MgIr2Zn5 (space group I4mm) by r2SCAN meta-GGA → shear modulus 57 GPa, E-modulus 152 GPa
CdGe2VO6 (space group R3) by r²SCAN+U → shear modulus 81 GPa, E-modulus 213 GPa
WRe3C4 (space group P-6m2) by r2SCAN meta-GGA → shear modulus 274 GPa, E-modulus 677 GPa
Ti5NiSb2 (space group I4/mcm) by GGA-PBEsol → shear modulus 47 GPa, E-modulus 126 GPa